Calculated properties

Within PBEsol + Boltzmann transport with a constant mean free path, MgCuSn (F-43m) (r2SCAN structure) (remark: not checked against measurements) is found to have a transverse orbital magnetoresistance Δρ/ρ at Bλ = 100 T nm (averaged over three axes) of 0.88 %, a transverse orbital magnetoresistance Δρ/ρ at Bλ = 1000 T nm (averaged over three axes) of 23 %, a longitudinal orbital MR (three-axis average, field × mean free path = 100 T nm) of 0.99 % and a longitudinal orbital MR (three-axis average, field × mean free path = 1000 T nm) of 19 %.
Within HSE06 + Boltzmann transport with a constant mean free path, Zn5Rh8B4 (Cmmm) (r2SCAN cell and atomic positions, with b > a > c) (remark: not checked against measurements) is found to have a transverse orbital magnetoresistance Δρ/ρ at Bλ = 100 T nm (averaged over three axes) of 3.1 %, a transverse orbital magnetoresistance Δρ/ρ at Bλ = 1000 T nm (averaged over three axes) of 71 %, a longitudinal orbital MR (three-axis average, field × mean free path = 100 T nm) of 1.8 % and a longitudinal orbital MR (three-axis average, field × mean free path = 1000 T nm) of 31 %.
Within r2SCAN + Boltzmann transport with a constant mean free path, LuAgSi (P-62m) (r2SCAN structure) (remark: not checked against measurements) is found to have a transverse orbital magnetoresistance Δρ/ρ at Bλ = 100 T nm (averaged over three axes) of 2.4 %, a transverse orbital magnetoresistance Δρ/ρ at Bλ = 1000 T nm (averaged over three axes) of 90 %, a longitudinal orbital MR (three-axis average, field × mean free path = 100 T nm) of 0.62 % and a longitudinal orbital MR (three-axis average, field × mean free path = 1000 T nm) of 13 %.
CrB-type SrGe (r2SCAN cell and atomic positions, with b > a > c) was studied in LAK + Boltzmann transport with a constant mean free path (remark: not checked against measurements), where its transverse orbital magnetoresistance Δρ/ρ at Bλ = 100 T nm (averaged over three axes) equals 1.2 %, its transverse orbital magnetoresistance Δρ/ρ at Bλ = 1000 T nm (averaged over three axes) equals 61 %, its longitudinal orbital MR (three-axis average, field × mean free path = 100 T nm) equals 0.26 % and its longitudinal orbital MR (three-axis average, field × mean free path = 1000 T nm) equals 5.6 %.
Within LAK + Boltzmann transport with a constant mean free path, W2B (I4/mcm) (relaxed using the r2SCAN functional) (remark: not checked against measurements; the lattice has imaginary phonons at 295 K in one or more functionals) is found to have a transverse orbital magnetoresistance Δρ/ρ at Bλ = 100 T nm (averaged over three axes) of 1.7 %, a transverse orbital magnetoresistance Δρ/ρ at Bλ = 1000 T nm (averaged over three axes) of 39 %, a longitudinal orbital MR (three-axis average, field × mean free path = 100 T nm) of 0.57 % and a longitudinal orbital MR (three-axis average, field × mean free path = 1000 T nm) of 12 %.
Na2CdPb (F-43m) (r2SCAN structure) was studied in r2SCAN + SOC + Boltzmann transport with a constant mean free path (remark: not checked against measurements), where its transverse orbital magnetoresistance Δρ/ρ at Bλ = 100 T nm (averaged over three axes) equals 2.7 %, its transverse orbital magnetoresistance Δρ/ρ at Bλ = 1000 T nm (averaged over three axes) equals 110 %, its longitudinal orbital MR (three-axis average, field × mean free path = 100 T nm) equals 1.8 % and its longitudinal orbital MR (three-axis average, field × mean free path = 1000 T nm) equals 46 %.
CsCl-type AuLu (relaxed using the r2SCAN functional) was studied in PBEsol + Boltzmann transport with a constant mean free path (remark: not checked against measurements), where its transverse orbital magnetoresistance Δρ/ρ at Bλ = 100 T nm (averaged over three axes) equals 0.85 %, its transverse orbital magnetoresistance Δρ/ρ at Bλ = 1000 T nm (averaged over three axes) equals 22 %, its longitudinal orbital MR (three-axis average, field × mean free path = 100 T nm) equals 0.31 % and its longitudinal orbital MR (three-axis average, field × mean free path = 1000 T nm) equals 7.8 %.
MgNiGe (Pnma) (r2SCAN structure, axes b < a < c) was studied in r2SCAN + SOC + Boltzmann transport with a constant mean free path (remark: not checked against measurements), where its transverse orbital magnetoresistance Δρ/ρ at Bλ = 100 T nm (averaged over three axes) equals 2.8 %, its transverse orbital magnetoresistance Δρ/ρ at Bλ = 1000 T nm (averaged over three axes) equals 58 %, its longitudinal orbital MR (three-axis average, field × mean free path = 100 T nm) equals 0.94 % and its longitudinal orbital MR (three-axis average, field × mean free path = 1000 T nm) equals 16 %.
Within LAK + Boltzmann transport with a constant mean free path, SrNi2Ge2 (I4/mmm) (r2SCAN structure) (remark: not checked against measurements) is found to have a transverse orbital magnetoresistance Δρ/ρ at Bλ = 100 T nm (averaged over three axes) of 1.3 %, a transverse orbital magnetoresistance Δρ/ρ at Bλ = 1000 T nm (averaged over three axes) of 33 %, a longitudinal orbital MR (three-axis average, field × mean free path = 100 T nm) of 0.78 % and a longitudinal orbital MR (three-axis average, field × mean free path = 1000 T nm) of 14 %.
Within r2SCAN + SOC + Boltzmann transport with a constant mean free path, Hg3Li (P63/mmc) (relaxed using the r2SCAN functional) (remark: not checked against measurements) is found to have a transverse orbital magnetoresistance Δρ/ρ at Bλ = 100 T nm (averaged over three axes) of 2.4 %, a transverse orbital magnetoresistance Δρ/ρ at Bλ = 1000 T nm (averaged over three axes) of 55 %, a longitudinal orbital MR (three-axis average, field × mean free path = 100 T nm) of 0.89 % and a longitudinal orbital MR (three-axis average, field × mean free path = 1000 T nm) of 17 %.
InNi2Y2 (P4/mbm) (relaxed using the r2SCAN functional) was studied in LAK + Boltzmann transport with a constant mean free path (remark: not checked against measurements), where its transverse orbital magnetoresistance Δρ/ρ at Bλ = 100 T nm (averaged over three axes) equals 2.9 %, its transverse orbital magnetoresistance Δρ/ρ at Bλ = 1000 T nm (averaged over three axes) equals 62 %, its longitudinal orbital MR (three-axis average, field × mean free path = 100 T nm) equals 1.0 % and its longitudinal orbital MR (three-axis average, field × mean free path = 1000 T nm) equals 12 %.
Within PBEsol + Boltzmann transport with a constant mean free path, Al3Os2 (I4/mmm) (relaxed using the r2SCAN functional) (remark: not checked against measurements) is found to have a transverse orbital magnetoresistance Δρ/ρ at Bλ = 100 T nm (averaged over three axes) of 0.53 %, a transverse orbital magnetoresistance Δρ/ρ at Bλ = 1000 T nm (averaged over three axes) of 24 %, a longitudinal orbital MR (three-axis average, field × mean free path = 100 T nm) of 0.13 % and a longitudinal orbital MR (three-axis average, field × mean free path = 1000 T nm) of 6.9 %.
Within HSE06 + Boltzmann transport with a constant mean free path, SrCdGe (Pnma) (r2SCAN structure, axes b < a < c) (remark: not checked against measurements; its Fermi surface is small, so slight doping could change this greatly) is found to have a transverse orbital magnetoresistance Δρ/ρ at Bλ = 100 T nm (averaged over three axes) of 8.0 %, a transverse orbital magnetoresistance Δρ/ρ at Bλ = 1000 T nm (averaged over three axes) of 220 %, a longitudinal orbital MR (three-axis average, field × mean free path = 100 T nm) of 2.6 % and a longitudinal orbital MR (three-axis average, field × mean free path = 1000 T nm) of 17 %.
Within LAK + Boltzmann transport with a constant mean free path, RhYSi (Pnma) (geometry optimized at the r²SCAN level, axis convention b < a < c) (remark: not checked against measurements) is found to have a transverse orbital magnetoresistance Δρ/ρ at Bλ = 100 T nm (averaged over three axes) of 0.49 %, a transverse orbital magnetoresistance Δρ/ρ at Bλ = 1000 T nm (averaged over three axes) of 20 %, a longitudinal orbital MR (three-axis average, field × mean free path = 100 T nm) of 0.23 % and a longitudinal orbital MR (three-axis average, field × mean free path = 1000 T nm) of 9.2 %.
rock-salt ScBi (Fm-3m) (r2SCAN structure) was studied in PBEsol + Boltzmann transport with a constant mean free path (remark: not checked against measurements; without dispersion, so weakly bound layers or chains may lie too far apart), where its transverse orbital magnetoresistance Δρ/ρ at Bλ = 100 T nm (averaged over three axes) equals 1.2 %, its transverse orbital magnetoresistance Δρ/ρ at Bλ = 1000 T nm (averaged over three axes) equals 62 %, its longitudinal orbital MR (three-axis average, field × mean free path = 100 T nm) equals 0.10 % and its longitudinal orbital MR (three-axis average, field × mean free path = 1000 T nm) equals 2.2 %.
Ta4GaSe8 (F-43m) (relaxed using the r2SCAN functional) was studied in LAK + Boltzmann transport with a constant mean free path (remark: not checked against measurements), where its transverse orbital magnetoresistance Δρ/ρ at Bλ = 100 T nm (averaged over three axes) equals 0.86 %, its transverse orbital magnetoresistance Δρ/ρ at Bλ = 1000 T nm (averaged over three axes) equals 30 %, its longitudinal orbital MR (three-axis average, field × mean free path = 100 T nm) equals 0.20 % and its longitudinal orbital MR (three-axis average, field × mean free path = 1000 T nm) equals 3.0 %.
Heusler InAu2Sc (relaxed using the r2SCAN functional) was studied in r2SCAN + SOC + Boltzmann transport with a constant mean free path (remark: not checked against measurements), where its transverse orbital magnetoresistance Δρ/ρ at Bλ = 100 T nm (averaged over three axes) equals 1.1 %, its transverse orbital magnetoresistance Δρ/ρ at Bλ = 1000 T nm (averaged over three axes) equals 38 %, its longitudinal orbital MR (three-axis average, field × mean free path = 100 T nm) equals 0.55 % and its longitudinal orbital MR (three-axis average, field × mean free path = 1000 T nm) equals 15 %.
PtCaGe2 (Immm) (r2SCAN-optimized geometry with lattice parameters a < b < c) was studied in r2SCAN + SOC + Boltzmann transport with a constant mean free path (remark: not checked against measurements), where its transverse orbital magnetoresistance Δρ/ρ at Bλ = 100 T nm (averaged over three axes) equals 1.7 %, its transverse orbital magnetoresistance Δρ/ρ at Bλ = 1000 T nm (averaged over three axes) equals 50 %, its longitudinal orbital MR (three-axis average, field × mean free path = 100 T nm) equals 0.84 % and its longitudinal orbital MR (three-axis average, field × mean free path = 1000 T nm) equals 24 %.
Tl4Ba (C2/m) (relaxed using the r2SCAN functional, b the shortest axis and a the longest) was studied in HSE06 + Boltzmann transport with a constant mean free path (remark: not checked against measurements), where its transverse orbital magnetoresistance Δρ/ρ at Bλ = 100 T nm (averaged over three axes) equals 5.5 %, its transverse orbital magnetoresistance Δρ/ρ at Bλ = 1000 T nm (averaged over three axes) equals 120 %, its longitudinal orbital MR (three-axis average, field × mean free path = 100 T nm) equals 2.9 % and its longitudinal orbital MR (three-axis average, field × mean free path = 1000 T nm) equals 42 %.
Within PBEsol + Boltzmann transport with a constant mean free path, Sn6Ru4Y (I-42m) (relaxed using the r2SCAN functional) (remark: not checked against measurements) is found to have a transverse orbital magnetoresistance Δρ/ρ at Bλ = 100 T nm (averaged over three axes) of 1.1 %, a transverse orbital magnetoresistance Δρ/ρ at Bλ = 1000 T nm (averaged over three axes) of 37 %, a longitudinal orbital MR (three-axis average, field × mean free path = 100 T nm) of 0.49 % and a longitudinal orbital MR (three-axis average, field × mean free path = 1000 T nm) of 20 %.
Within LAK + Boltzmann transport with a constant mean free path, FeB-type ZrSi (relaxed using the r2SCAN functional, b the shortest axis and a the longest) (remark: not checked against measurements) is found to have a transverse orbital magnetoresistance Δρ/ρ at Bλ = 100 T nm (averaged over three axes) of 4.2 %, a transverse orbital magnetoresistance Δρ/ρ at Bλ = 1000 T nm (averaged over three axes) of 130 %, a longitudinal orbital MR (three-axis average, field × mean free path = 100 T nm) of 1.9 % and a longitudinal orbital MR (three-axis average, field × mean free path = 1000 T nm) of 36 %.
TlSr2CaCu2O7 (P4/mmm) (r2SCAN structure) was studied in r2SCAN + Boltzmann transport with a constant mean free path (remark: not checked against measurements), where its transverse orbital magnetoresistance Δρ/ρ at Bλ = 100 T nm (averaged over three axes) equals 0.78 %, its transverse orbital magnetoresistance Δρ/ρ at Bλ = 1000 T nm (averaged over three axes) equals 36 %, its longitudinal orbital MR (three-axis average, field × mean free path = 100 T nm) equals 0.21 % and its longitudinal orbital MR (three-axis average, field × mean free path = 1000 T nm) equals 10 %.
Within r2SCAN + SOC + Boltzmann transport with a constant mean free path, Ag2LaSi2 (I4/mmm) (relaxed using the r2SCAN functional) (remark: not checked against measurements) is found to have a transverse orbital magnetoresistance Δρ/ρ at Bλ = 100 T nm (averaged over three axes) of 0.72 %, a transverse orbital magnetoresistance Δρ/ρ at Bλ = 1000 T nm (averaged over three axes) of 20 %, a longitudinal orbital MR (three-axis average, field × mean free path = 100 T nm) of 0.50 % and a longitudinal orbital MR (three-axis average, field × mean free path = 1000 T nm) of 16 %.
Within r2SCAN + SOC + Boltzmann transport with a constant mean free path, L12 Pd3Sc (relaxed using the r2SCAN functional) (remark: not checked against measurements) is found to have a transverse orbital magnetoresistance Δρ/ρ at Bλ = 100 T nm (averaged over three axes) of 0.69 %, a transverse orbital magnetoresistance Δρ/ρ at Bλ = 1000 T nm (averaged over three axes) of 26 %, a longitudinal orbital MR (three-axis average, field × mean free path = 100 T nm) of 0.26 % and a longitudinal orbital MR (three-axis average, field × mean free path = 1000 T nm) of 9.6 %.